Compound; Space group; Case; Theory; Remark; Surface energy [J/m2]
tetragonal AuCoZr4; I422; (100) facet, 10.0 Å thick film; EAM (force field); -; 1.3
monoclinic GaCuAsCl; Cc; (010) facet, 3.9 Å thick film; PBE+D4; doubtful: it includes the strain energy of another functional's geometry; 0.3